Calculated properties

crystal	case	theory	remark	segregation energy from its most stable site in bulk W (negative if bound) (most stable site) [eV]
Ag at the Σ5 symmetric tilt GB in bcc W with boundary plane (210) and tilt axis [001]	solute concentration per unit boundary area: 1.11 nm⁻²	RPBE	the same calculation in r2SCAN missed its lab check	-1.40